Calculated properties

Crystal, Symmetry, Method, Remark, Bulk modulus [GPa], observed
Zr6Se3S, Amm2, PET-MAD-S 1.6 (machine-learned potential), -, 80, -
K4I3Cl, Pm-3m, DFT-PBEsol, -, 13, -
LaFAt2, R3m, rVV10, -, 29, -
intermetallic Pd4Cu3In2, C2/m, PET-MAD-S 1.6 (machine-learned potential), -, 126, -
CdZnTe2, P3m1, DFT-r2SCAN, -, 44, -
copper silver tin antimonide (Cu3Ag3Sn2Sb2), Pm, PET-OMat-S (machine-learned potential), -, 72, -
intermetallic TaMoWAl, I4/mmm, EAM (force field), doubtful: it relaxed to a cell whose proportions differ from the given one's by over 8%, 178, -
SrCaMg4Ag2, Pmm2, PET-OMat-S (machine-learned potential), -, 34, -
PdNiSi2, P21/m, DFT-r2SCAN, -, 173, -
calcium iridium gallium silicide (Ca2Ir2GaSi), P4mm, DFT-r2SCAN, -, 77, -
RbK2TeH, P4/mmm, DFT-PBEsol, -, 16, -
Se, Pm-3m, PET-MAD-S 1.6 (machine-learned potential), -, 73, Se (P3121): bulk modulus 8.3 GPa (298 K)
potassium gold copper phosphide (K4AuCuP2), C2/m, DFT-r2SCAN, -, 27, -
rock-salt TiN, Fm-3m, vdW-DF-cx, -, 296, bulk modulus 292 GPa
intermetallic PdPt2Al, P4/mmm, DFT-PBEsol, -, 233, -
CaPdGa2Si, C2, DFT-r2SCAN, -, 89, -